Calculated properties

solid Ti(C15H28N3)(NMe2)3 (C15H28N3 has SMILES CN(C)C(=NC1CCCCC1)[N-]C1CCCCC1), molecular solid crystallizing in P21/c, primitive cell containing 4 formula units; r2SCAN-D4//rev-vdW-DF2 (remark: the same calculation in rev-vdW-DF2 missed its lab check on differences between like compounds); sublimation energy excluding zero-point and thermal contributions: 124.9 kJ/mol; molar enthalpy of sublimation at T = 298 K: 121.3 kJ/mol; D4 dispersion correction to the static sublimation energy: 90.7 kJ/mol
transfer of 2 HfI₄ units from the solid to the gas phase as Hf₂I₈, structural motif: chains, space group: C2/c, formula units per primitive cell: 4; r2SCAN+rVV10//rev-vdW-DF2 (remark: the same calculation in rev-vdW-DF2 missed its lab check on differences between like compounds); sublimation energy excluding zero-point and thermal contributions: 204.3 kJ/mol; molar enthalpy of sublimation at T = 298 K: 199.4 kJ/mol
the sublimation VF5(s) → VF5(g), chain structure, space group Pnma, 8 formula units per primitive cell; PBE0-D4//rev-vdW-DF2 (remark: the same calculation in rev-vdW-DF2 missed its lab check on differences between like compounds); sublimation energy excluding zero-point and thermal contributions: 37.9 kJ/mol; subl. enthalpy (298 K, ΔE_static − 2RT approximation): 32.9 kJ/mol; D4 dispersion correction to the static sublimation energy: 32.4 kJ/mol
solid Zn(Et)2, molecular solid crystallizing in I41md, primitive cell containing 2 formula units; PBE0-D4//rev-vdW-DF2 (remark: the same calculation in rev-vdW-DF2 missed its lab check on differences between like compounds); sublimation energy excluding zero-point and thermal contributions: 63.7 kJ/mol; molar enthalpy of sublimation at T = 298 K: 59.4 kJ/mol; D4 dispersion correction to the static sublimation energy: 61.3 kJ/mol
sublimation Cu2(C8H17N2O)2(s) → Cu2(C8H17N2O)2(g) (C8H17N2O has SMILES COC(=NC(C)C)[N-]C(C)C), molecular solid crystallizing in P-1, primitive cell containing 4 formula units; rev-vdW-DF2 (remark: this method missed its lab check on differences between like compounds; this functional's sublimation energies depend on the pseudopotentials); sublimation energy excluding zero-point and thermal contributions: 143.1 kJ/mol; subl. enthalpy (298 K, ΔE_static − 2RT approximation): 138.1 kJ/mol; cohesive energy of the crystal relative to unrelaxed molecules: 151.5 kJ/mol; energy change upon gas-phase geometry optimization of a molecule extracted from the crystal: -8.4 kJ/mol
sublimation Ga2(dmap)2(Me)4(s) → Ga2(dmap)2(Me)4(g), molecular crystal, SG P21/c, 4 f.u./primitive cell, hypothetical packing from the In analog, disordered structure modeled as ordered; PBE0-D4//rev-vdW-DF2 (remark: the same calculation in rev-vdW-DF2 missed its lab check on differences between like compounds); sublimation energy excluding zero-point and thermal contributions: 105.7 kJ/mol; subl. enthalpy (298 K, ΔE_static − 2RT approximation): 100.8 kJ/mol; D4 dispersion correction to the static sublimation energy: 118.6 kJ/mol
solid Ti(C13H14Si)(NMe2)2 (C13H14Si has SMILES c1c[cH-]c([Si]2(c3cc[cH-]c3)CCC2)c1), hypothetical molecular crystal isostructural with its zirconium counterpart, space group P-1, 2 formula units per primitive cell; rev-vdW-DF2 (remark: this method missed its lab check on differences between like compounds; this functional's sublimation energies depend on the pseudopotentials); sublimation energy excluding zero-point and thermal contributions: 128.4 kJ/mol; subl. enthalpy (298 K, ΔE_static − 2RT approximation): 123.5 kJ/mol; cohesive energy of the crystal relative to unrelaxed molecules: 132.0 kJ/mol; energy change upon gas-phase geometry optimization of a molecule extracted from the crystal: -3.5 kJ/mol
solid Pt(C10H5F7NO)2 (C10H5F7NO has SMILES [O-]C(=Cc1ccccn1)C(F)(F)C(F)(F)C(F)(F)F), hypothetical molecular crystal isostructural with its palladium counterpart, space group P21/c, 2 formula units per primitive cell; rev-vdW-DF2 (remark: this method missed its lab check on differences between like compounds; this functional's sublimation energies depend on the pseudopotentials); sublimation energy excluding zero-point and thermal contributions: 163.2 kJ/mol; subl. enthalpy (298 K, ΔE_static − 2RT approximation): 158.3 kJ/mol; cohesive energy of the crystal relative to unrelaxed molecules: 174.9 kJ/mol; energy change upon gas-phase geometry optimization of a molecule extracted from the crystal: -11.7 kJ/mol
solid Mo(C11H19N2)O2Cl (C11H19N2 has SMILES CC(C)(C)c1cc(C(C)(C)C)[n-]n1), molecular crystal, space group Cc, 4 formula units per primitive cell; r2SCAN-D4//rev-vdW-DF2 (remark: the same calculation in rev-vdW-DF2 missed its lab check on differences between like compounds); sublimation energy excluding zero-point and thermal contributions: 105.7 kJ/mol; subl. enthalpy (298 K, ΔE_static − 2RT approximation): 100.7 kJ/mol; D4 dispersion correction to the static sublimation energy: 64.0 kJ/mol
the sublimation 1/2 In2(C2H6NO)2(Me)4(s) → InC4H12NO(g) (C2H6NO has SMILES CN(C)[O-]), molecular crystal, space group P21/c, 2 formula units per primitive cell, hypothetical packing copied from the Ga analogue; rev-vdW-DF2 (remark: this method missed its lab check on differences between like compounds; the real compound may be bridged, and far less volatile; this functional's sublimation energies depend on the pseudopotentials); sublimation energy excluding zero-point and thermal contributions: 125.0 kJ/mol; molar enthalpy of sublimation at T = 298 K: 118.6 kJ/mol
solid Hf(C16H20)(BH4)2 (C16H20 has SMILES CC(C)(c1ccc[cH-]1)C(C)(C)c1ccc[cH-]1), molecular crystal, space group P-1, 2 formula units per primitive cell, hypothetical packing copied from the Zr analogue; r2SCAN+rVV10//rev-vdW-DF2 (remark: the same calculation in rev-vdW-DF2 missed its lab check on differences between like compounds); sublimation energy excluding zero-point and thermal contributions: 134.2 kJ/mol; subl. enthalpy (298 K, ΔE_static − 2RT approximation): 129.2 kJ/mol
solid In(dmap)2Cl, hypothetical molecular crystal isostructural with its gallium counterpart, space group P-1, 2 formula units per primitive cell; r2SCAN-D4//rev-vdW-DF2 (remark: the same calculation in rev-vdW-DF2 missed its lab check on differences between like compounds); sublimation energy excluding zero-point and thermal contributions: 104.1 kJ/mol; subl. enthalpy (298 K, ΔE_static − 2RT approximation): 99.1 kJ/mol; D4 dispersion correction to the static sublimation energy: 61.3 kJ/mol
solid Ru(C6H8)(C6H6) (C6H8 has SMILES C1=CCCC=C1), molecular crystal, space group P212121, 4 formula units per primitive cell; rev-vdW-DF2 (remark: this method missed its lab check on differences between like compounds; this functional's sublimation energies depend on the pseudopotentials); sublimation energy excluding zero-point and thermal contributions: 100.9 kJ/mol; molar enthalpy of sublimation at T = 298 K: 94.9 kJ/mol; cohesive energy of the crystal relative to unrelaxed molecules: 101.6 kJ/mol; energy change upon gas-phase geometry optimization of a molecule extracted from the crystal: -0.7 kJ/mol
the sublimation Ta4Cl16F4(s) → Ta4Cl16F4(g), molecular crystal, space group I-4, 1 formula unit per primitive cell; PBE0-D4//rev-vdW-DF2 (remark: the same calculation in rev-vdW-DF2 missed its lab check on differences between like compounds); sublimation energy excluding zero-point and thermal contributions: 131.9 kJ/mol; molar enthalpy of sublimation at T = 298 K: 126.9 kJ/mol; D4 dispersion correction to the static sublimation energy: 157.5 kJ/mol
solid Ru(C5H4Me)(CO)2I, molecular solid crystallizing in P-1, primitive cell containing 2 formula units; r2SCAN-D4//rev-vdW-DF2 (remark: the same calculation in rev-vdW-DF2 missed its lab check on differences between like compounds); sublimation energy excluding zero-point and thermal contributions: 96.9 kJ/mol; molar enthalpy of sublimation at T = 298 K: 92.1 kJ/mol; D4 dispersion correction to the static sublimation energy: 48.9 kJ/mol
solid In(CH2tBu)(acac)(Me) (CH2tBu has SMILES CC(C)(C)[CH2-]), molecular crystal, space group P21/c, 4 formula units per primitive cell; r2SCAN-D4//rev-vdW-DF2 (remark: the same calculation in rev-vdW-DF2 missed its lab check on differences between like compounds); sublimation energy excluding zero-point and thermal contributions: 104.7 kJ/mol; molar enthalpy of sublimation at T = 298 K: 99.2 kJ/mol; D4 dispersion correction to the static sublimation energy: 59.1 kJ/mol
solid Sn(C10H21N2)(hmds) (C10H21N2 has SMILES CC(C)(C)N=CC[N-]C(C)(C)C), ordered model of a disordered molecular solid, P-1 symmetry, primitive-cell Z = 2; r2SCAN+rVV10//rev-vdW-DF2 (remark: the same calculation in rev-vdW-DF2 missed its lab check on differences between like compounds); sublimation energy excluding zero-point and thermal contributions: 135.5 kJ/mol; subl. enthalpy (298 K, ΔE_static − 2RT approximation): 130.5 kJ/mol
crystal-to-vapor transition 1/2 Al₂(NiPr₂)₂H₄ → AlC₆H₁₆N, molecular solid crystallizing in C2/c, primitive cell containing 2 formula units; PBE0-D4//rev-vdW-DF2 (remark: the same calculation in rev-vdW-DF2 missed its lab check on differences between like compounds); sublimation energy excluding zero-point and thermal contributions: 150.6 kJ/mol; molar enthalpy of sublimation at T = 298 K: 143.7 kJ/mol
solid Ba(C5Me5)2(C4H13N3) (C4H13N3 has SMILES NCCNCCN), molecular crystal, space group C2/c, 4 formula units per primitive cell, an ordered model of a disordered crystal; PBE0-D4//rev-vdW-DF2 (remark: the same calculation in rev-vdW-DF2 missed its lab check on differences between like compounds); sublimation energy excluding zero-point and thermal contributions: 147.9 kJ/mol; subl. enthalpy (298 K, ΔE_static − 2RT approximation): 142.9 kJ/mol; D4 dispersion correction to the static sublimation energy: 143.2 kJ/mol
sublimation Sn3(Me)6S3(s) → Sn3(Me)6S3(g), molecular solid crystallizing in P21/c, primitive cell containing 8 formula units; r2SCAN-D4//rev-vdW-DF2 (remark: the same calculation in rev-vdW-DF2 missed its lab check on differences between like compounds); sublimation energy excluding zero-point and thermal contributions: 108.1 kJ/mol; subl. enthalpy (298 K, ΔE_static − 2RT approximation): 103.2 kJ/mol; D4 dispersion correction to the static sublimation energy: 66.7 kJ/mol
the sublimation 1/2 Al2(dmae)2(Me)4(s) → AlC6H16NO(g), molecular crystal, space group Pccn, 4 formula units per primitive cell, hypothetical packing copied from the In analogue; PBE0-D4//rev-vdW-DF2 (remark: the same calculation in rev-vdW-DF2 missed its lab check on differences between like compounds); sublimation energy excluding zero-point and thermal contributions: 126.1 kJ/mol; molar enthalpy of sublimation at T = 298 K: 120.2 kJ/mol
solid C24H54O3Si3 (SMILES CC(C)(C)[Si]1(C(C)(C)C)O[Si](C(C)(C)C)(C(C)(C)C)O[Si](C(C)(C)C)(C(C)(C)C)O1), molecular solid crystallizing in R-3c, primitive cell containing 2 formula units; PBE0-D4//rev-vdW-DF2 (remark: the same calculation in rev-vdW-DF2 missed its lab check on differences between like compounds); sublimation energy excluding zero-point and thermal contributions: 119.7 kJ/mol; subl. enthalpy (298 K, ΔE_static − 2RT approximation): 114.7 kJ/mol; D4 dispersion correction to the static sublimation energy: 146.8 kJ/mol
solid Ti(C5H5)2(OMe)Cl, molecular crystal, space group Pbca, Z = 8; rev-vdW-DF2 (remark: this method missed its lab check on differences between like compounds; this functional's sublimation energies depend on the pseudopotentials); sublimation energy excluding zero-point and thermal contributions: 115.4 kJ/mol; subl. enthalpy (298 K, ΔE_static − 2RT approximation): 110.5 kJ/mol; cohesive energy of the crystal relative to unrelaxed molecules: 121.6 kJ/mol; energy change upon gas-phase geometry optimization of a molecule extracted from the crystal: -6.2 kJ/mol
solid Bi(iPr)3, molecular crystal, space group Pc, 2 formula units per primitive cell; r2SCAN+rVV10//rev-vdW-DF2 (remark: the same calculation in rev-vdW-DF2 missed its lab check on differences between like compounds); sublimation energy excluding zero-point and thermal contributions: 85.5 kJ/mol; subl. enthalpy (298 K, ΔE_static − 2RT approximation): 80.6 kJ/mol